First-principles data

r2SCAN meta-GGA predicts that V5As4 (vanadium arsenide) [I4/m] has a Vzz(As) of -9.28 ×10²¹ V/m², an arsenic electric field gradient (EFG) asymmetry parameter of 0.00, an absolute value of eQV_zz/h at the arsenic nucleus of 69.7 MHz and a highest NQR transition frequency for As of 34.9 MHz.
r2SCAN meta-GGA predicts that NaGaOSe [Pmc21] has a Vzz(Na) of 0.57 ×10²¹ V/m², a sodium electric field gradient (EFG) asymmetry parameter of 0.76, an absolute value of eQV_zz/h at the sodium nucleus of 1.44 MHz, a highest NQR transition frequency for Na of 0.788 MHz, a Vzz(Ga) of -5.88 ×10²¹ V/m² and a gallium electric field gradient (EFG) asymmetry parameter of 0.29.
r2SCAN meta-GGA gives Nb8Mo [I4/mmm] a Vzz(Mo) of 0.14 ×10²¹ V/m², a molybdenum electric field gradient (EFG) asymmetry parameter of 0.00, an absolute value of eQV_zz/h at the molybdenum nucleus of 0.075 MHz and a highest NQR transition frequency for Mo of 0.023 MHz.
r2SCAN meta-GGA gives GdCu2InO4 (gadolinium copper indium oxide) [P-3m1] a Vzz(Gd) of 17.7 ×10²¹ V/m², a gadolinium electric field gradient (EFG) asymmetry parameter of 0.00, an absolute value of eQV_zz/h at the gadolinium nucleus of 544 MHz, a highest NQR transition frequency for Gd of 272 MHz, a Vzz(Cu) of -8.88 ×10²¹ V/m² and a copper electric field gradient (EFG) asymmetry parameter of 0.00.
r2SCAN meta-GGA gives Sc5Ag4Si6 (scandium silver silicide) [Immm] a Vzz(Ag) of -2.85 ×10²¹ V/m² and a silver electric field gradient (EFG) asymmetry parameter of 0.81.
r2SCAN meta-GGA gives Ti4Ta2WMo2 [P-1] a Vzz(Ta) of -4.17 ×10²¹ V/m², a tantalum electric field gradient (EFG) asymmetry parameter of 0.69, an absolute value of eQV_zz/h at the tantalum nucleus of 320 MHz, a highest NQR transition frequency for Ta of 65.0 MHz, a Vzz(W) of -7.74 ×10²¹ V/m² and a tungsten electric field gradient (EFG) asymmetry parameter of 0.74.
r2SCAN meta-GGA gives Ge(SeO3)2 [P21/c] a Vzz(Ge) of 1.11 ×10²¹ V/m², a germanium electric field gradient (EFG) asymmetry parameter of 0.03, an absolute value of eQV_zz/h at the germanium nucleus of 5.27 MHz, a highest NQR transition frequency for Ge of 0.879 MHz, a Vzz(Se) of -34.6 ×10²¹ V/m² and a selenium electric field gradient (EFG) asymmetry parameter of 0.09.
r2SCAN meta-GGA predicts that Chevrel-phase BiMo6Se8 has a Vzz(Bi) of 5.25 ×10²¹ V/m², a bismuth electric field gradient (EFG) asymmetry parameter of 0.00, an absolute value of eQV_zz/h at the bismuth nucleus of 53.6 MHz, a highest NQR transition frequency for Bi of 8.93 MHz, a Vzz(Mo) of -2.81 ×10²¹ V/m² and a molybdenum electric field gradient (EFG) asymmetry parameter of 0.85.